Calculated properties

Task: estimate the r2SCAN+rVV10//rev-vdW-DF2 result for solid Ti(C6H10NO2)2(OtBu)2 (C6H10NO2 has SMILES CC([O-])=CC(=O)N(C)C) (C2/c phase, molecular solid, 2 formula units in each primitive cell) (remark: the same calculation in rev-vdW-DF2 missed its lab check on differences between like compounds).
Answer: static sublimation energy (no vibrations) 162.5 kJ/mol and sublimation enthalpy at 298 K (estimated as the static energy minus 2RT) 157.5 kJ/mol

Task: estimate the rev-vdW-DF2 result for solid C8H12O8Si (SMILES CC(=O)O[Si](OC(C)=O)(OC(C)=O)OC(C)=O) (P4̄21c phase, molecular solid, 2 formula units in each primitive cell) (remark: this method missed its lab check on differences between like compounds; this functional's sublimation energies depend on the pseudopotentials).
Answer: static sublimation energy (no vibrations) 130.6 kJ/mol, sublimation enthalpy at 298 K 125.4 kJ/mol, energy to separate the crystal into unrelaxed molecules 137.9 kJ/mol and energy change of a free molecule on relaxing from its shape in the crystal -7.3 kJ/mol

Task: estimate the r2SCAN-D4//rev-vdW-DF2 result for the sublimation 1/2 Cu2(iPr-amd)2(s) → CuC8H17N2(g) (molecular crystal, space group C2/c, 4 formula units per primitive cell) (remark: the same calculation in rev-vdW-DF2 missed its lab check on differences between like compounds).
Answer: static sublimation energy (no vibrations) 301.7 kJ/mol and sublimation enthalpy at 298 K 293.9 kJ/mol

Task: estimate the PBE0-D4//rev-vdW-DF2 result for solid Hf(hmds)(C5H5)Cl2 (molecular crystal, SG P1̄, 2 f.u./primitive cell, hypothetical packing modeled on the Ti analog) (remark: the same calculation in rev-vdW-DF2 missed its lab check on differences between like compounds).
Answer: static sublimation energy (no vibrations) 104.6 kJ/mol, sublimation enthalpy at 298 K (estimated as the static energy minus 2RT) 99.7 kJ/mol and D4 dispersion part of the static sublimation energy 114.0 kJ/mol

Q: What does PBE0-D4//rev-vdW-DF2 give for the sublimation Ti2(C4H11N)4(NtBu)2Cl4(s) → Ti2(C4H11N)4(NtBu)2Cl4(g) (C4H11N has SMILES CC(C)(C)N) (molecular crystal, space group P21/c, 2 formula units per primitive cell) (remark: the same calculation in rev-vdW-DF2 missed its lab check on differences between like compounds)?
A: The static sublimation energy (no vibrations) is 176.4 kJ/mol, the sublimation enthalpy at 298 K (estimated as the static energy minus 2RT) is 171.5 kJ/mol and the D4 dispersion part of the static sublimation energy is 181.7 kJ/mol.

Q: What does r2SCAN+rVV10//rev-vdW-DF2 give for solid W(C20H30Si)H2 (C20H30Si has SMILES Cc1c(C)c(C)[c-]([Si](C)(C)[c-]2c(C)c(C)c(C)c2C)c1C) (P1̄ phase, molecular solid, 4 formula units in each primitive cell) (remark: the same calculation in rev-vdW-DF2 missed its lab check on differences between like compounds)?
A: The static sublimation energy (no vibrations) is 135.8 kJ/mol and the sublimation enthalpy at 298 K (estimated as the static energy minus 2RT) is 130.8 kJ/mol.

Q: What does r2SCAN+rVV10//rev-vdW-DF2 give for solid Ti(C14H16Ge) (C14H16Ge has SMILES [CH3][Ge]([CH3])([C]1=CC=CC=C[CH-]1)[c-]1cccc1) (molecular crystal, space group Pnma, 4 formula units per primitive cell) (remark: the same calculation in rev-vdW-DF2 missed its lab check on differences between like compounds)?
A: The static sublimation energy (no vibrations) is 114.6 kJ/mol and the sublimation enthalpy at 298 K (estimated as the static energy minus 2RT) is 109.6 kJ/mol.

Q: What does r2SCAN-D4//rev-vdW-DF2 give for the sublimation In2(C6H14NO)2(Me)4(s) → In2(C6H14NO)2(Me)4(g) (C6H14NO has SMILES CNCC(C)(C)C[O-]) (molecular crystal, SG P21/c, 2 f.u./primitive cell, hypothetical packing modeled on the Al analog) (remark: the same calculation in rev-vdW-DF2 missed its lab check on differences between like compounds)?
A: The static sublimation energy (no vibrations) is 128.3 kJ/mol, the sublimation enthalpy at 298 K (estimated as the static energy minus 2RT) is 123.3 kJ/mol and the D4 dispersion part of the static sublimation energy is 79.6 kJ/mol.

Q: What does r2SCAN+rVV10//rev-vdW-DF2 give for solid Ga(C7H13N2)(Me)2 (C7H13N2 has SMILES CN=C(C)C=C(C)[N-]C) (molecular crystal, space group Pmmn, 2 formula units per primitive cell, hypothetical packing copied from the Al analogue) (remark: the same calculation in rev-vdW-DF2 missed its lab check on differences between like compounds)?
A: The static sublimation energy (no vibrations) is 106.0 kJ/mol and the sublimation enthalpy at 298 K is 100.8 kJ/mol.

Q: What does r2SCAN+rVV10//rev-vdW-DF2 give for solid Ga(tBu-dad)I2 (crystallizing as discrete molecules in P21, with Z = 2 for the primitive cell) (remark: the same calculation in rev-vdW-DF2 missed its lab check on differences between like compounds)?
A: The static sublimation energy (no vibrations) is 106.6 kJ/mol and the sublimation enthalpy at 298 K (estimated as the static energy minus 2RT) is 101.7 kJ/mol.

Q: What does rev-vdW-DF2 give for the sublimation 1/2 In2(C7H8NO)2(Me)4(s) → InC9H14NO(g) (C7H8NO has SMILES CC([O-])c1ccccn1) (molecular crystal, SG P2/c, 2 f.u./primitive cell, hypothetical packing modeled on the Ga analog) (remark: this method missed its lab check on differences between like compounds; this functional's sublimation energies depend on the pseudopotentials)?
A: The static sublimation energy (no vibrations) is 143.4 kJ/mol and the sublimation enthalpy at 298 K (estimated as the static energy minus 2RT) is 138.5 kJ/mol.

Q: What does r2SCAN-D4//rev-vdW-DF2 give for solid Hf(C16H20)(BH4)2 (C16H20 has SMILES CC(C)(c1ccc[cH-]1)C(C)(C)c1ccc[cH-]1) (molecular crystal, SG P1̄, 2 f.u./primitive cell, hypothetical packing modeled on the Zr analog) (remark: the same calculation in rev-vdW-DF2 missed its lab check on differences between like compounds)?
A: The static sublimation energy (no vibrations) is 113.4 kJ/mol, the sublimation enthalpy at 298 K (estimated as the static energy minus 2RT) is 108.5 kJ/mol and the D4 dispersion part of the static sublimation energy is 65.8 kJ/mol.

Task: estimate the PBE0-D4//rev-vdW-DF2 result for solid Ir(nbd)(C5H5) (molecular crystal, space group C2/c, 8 formula units per primitive cell, hypothetical packing copied from the Co analogue, an ordered model of a disordered crystal) (remark: the same calculation in rev-vdW-DF2 missed its lab check on differences between like compounds).
Answer: static sublimation energy (no vibrations) 91.1 kJ/mol, sublimation enthalpy at 298 K (estimated as the static energy minus 2RT) 86.1 kJ/mol and D4 dispersion part of the static sublimation energy 100.5 kJ/mol

Task: estimate the r2SCAN-D4//rev-vdW-DF2 result for solid In(C15H22BN6) (C15H22BN6 has SMILES Cc1cc(C)n([BH-](n2nc(C)cc2C)n2nc(C)cc2C)n1) (molecular solid crystallizing in Pnma with 4 formula units in the primitive cell) (remark: the same calculation in rev-vdW-DF2 missed its lab check on differences between like compounds).
Answer: static sublimation energy (no vibrations) 132.6 kJ/mol, sublimation enthalpy at 298 K (estimated as the static energy minus 2RT) 127.6 kJ/mol and D4 dispersion part of the static sublimation energy 84.5 kJ/mol

Task: estimate the r2SCAN+rVV10//rev-vdW-DF2 result for the sublimation 1/2 Zn2(C8H18NO)2(Et)2(s) → ZnC10H23NO(g) (C8H18NO has SMILES CC(CN(C)C)C(C)(C)[O-]) (molecular crystal, space group P21/c, 2 formula units per primitive cell) (remark: the same calculation in rev-vdW-DF2 missed its lab check on differences between like compounds).
Answer: static sublimation energy (no vibrations) 166.9 kJ/mol and sublimation enthalpy at 298 K 163.0 kJ/mol

Q: What does r2SCAN+rVV10//rev-vdW-DF2 give for solid Ru(C14H24OSi2)(CO)3 (C14H24OSi2 has SMILES C[Si](C)(C)C1=C2CCCC2=C([Si](C)(C)C)C1=O) (molecular crystal, space group P212121, 4 formula units per primitive cell) (remark: the same calculation in rev-vdW-DF2 missed its lab check on differences between like compounds)?
A: The static sublimation energy (no vibrations) is 124.9 kJ/mol and the sublimation enthalpy at 298 K (estimated as the static energy minus 2RT) is 120.0 kJ/mol.

Q: What does PBE0-D4//rev-vdW-DF2 give for solid Zr(C11H19NSi)Cl2 (C11H19NSi has SMILES CC(C)(C)[N-][Si](C)(C)c1ccc[cH-]1) (ordered model of a disordered molecular solid, space group P1̄, 2 formula units in the primitive cell, assumed isostructural with the titanium analog) (remark: the same calculation in rev-vdW-DF2 missed its lab check on differences between like compounds)?
A: The static sublimation energy (no vibrations) is 93.7 kJ/mol, the sublimation enthalpy at 298 K (estimated as the static energy minus 2RT) is 88.7 kJ/mol and the D4 dispersion part of the static sublimation energy is 95.8 kJ/mol.

Q: What does rev-vdW-DF2 give for solid Yb(bipy)(S2CNEt2)3 (P21/c phase, molecular solid, 4 formula units in each primitive cell) (remark: this method missed its lab check on differences between like compounds; this functional's sublimation energies depend on the pseudopotentials)?
A: The static sublimation energy (no vibrations) is 264.4 kJ/mol, the sublimation enthalpy at 298 K (estimated as the static energy minus 2RT) is 259.4 kJ/mol, the energy to separate the crystal into unrelaxed molecules is 286.5 kJ/mol and the energy change of a free molecule on relaxing from its shape in the crystal is -22.1 kJ/mol.

Task: estimate the rev-vdW-DF2 result for solid Sc(hfac)3 (molecular crystal, SG P3̄, 6 f.u./primitive cell, hypothetical packing modeled on the Mo analog) (remark: this method missed its lab check on differences between like compounds; this functional's sublimation energies depend on the pseudopotentials).
Answer: static sublimation energy (no vibrations) 127.3 kJ/mol, sublimation enthalpy at 298 K 121.6 kJ/mol, energy to separate the crystal into unrelaxed molecules 131.4 kJ/mol and energy change of a free molecule on relaxing from its shape in the crystal -4.1 kJ/mol

Task: estimate the rev-vdW-DF2 result for solid W(C4H6)(C5H5)(allyl) (C4H6 has SMILES C=CC=C) (molecular crystal, space group P21/c, 4 formula units per primitive cell, hypothetical packing copied from the Mo analogue) (remark: this method missed its lab check on differences between like compounds; this functional's sublimation energies depend on the pseudopotentials).
Answer: static sublimation energy (no vibrations) 97.1 kJ/mol, sublimation enthalpy at 298 K (estimated as the static energy minus 2RT) 92.2 kJ/mol, energy to separate the crystal into unrelaxed molecules 104.7 kJ/mol and energy change of a free molecule on relaxing from its shape in the crystal -7.5 kJ/mol

Task: estimate the r2SCAN+rVV10//rev-vdW-DF2 result for solid Cu2(C6H8)(hfac)2 (C6H8 has SMILES C=CC#CCC) (molecular crystal, space group Aea2, 4 formula units per primitive cell, an ordered model of a disordered crystal) (remark: the same calculation in rev-vdW-DF2 missed its lab check on differences between like compounds).
Answer: static sublimation energy (no vibrations) 166.1 kJ/mol and sublimation enthalpy at 298 K (estimated as the static energy minus 2RT) 161.1 kJ/mol

Q: What does r2SCAN+rVV10//rev-vdW-DF2 give for Al(C₂H₇N)H₃(s) (C₂H₇N = CNC in SMILES notation) (P21/c phase, molecular solid, 4 formula units in each primitive cell) (remark: the same calculation in rev-vdW-DF2 missed its lab check on differences between like compounds)?
A: The static sublimation energy (no vibrations) is 93.6 kJ/mol and the sublimation enthalpy at 298 K is 87.7 kJ/mol.

Q: What does PBE0-D4//rev-vdW-DF2 give for solid Fe(C5Me5)2 (molecular crystal, space group Cmce, 2 formula units per primitive cell) (remark: the same calculation in rev-vdW-DF2 missed its lab check on differences between like compounds)?
A: The static sublimation energy (no vibrations) is 96.2 kJ/mol, the sublimation enthalpy at 298 K is 92.2 kJ/mol and the D4 dispersion part of the static sublimation energy is 111.7 kJ/mol.

Task: estimate the rev-vdW-DF2 result for solid Sn(C12H26N2) (C12H26N2 has SMILES CC([N-]C(C)(C)C)C(C)[N-]C(C)(C)C) (P21/c phase, molecular solid, 8 formula units in each primitive cell) (remark: this method missed its lab check on differences between like compounds; this functional's sublimation energies depend on the pseudopotentials).
Answer: static sublimation energy (no vibrations) 99.5 kJ/mol, sublimation enthalpy at 298 K (estimated as the static energy minus 2RT) 94.5 kJ/mol, energy to separate the crystal into unrelaxed molecules 101.8 kJ/mol and energy change of a free molecule on relaxing from its shape in the crystal -2.3 kJ/mol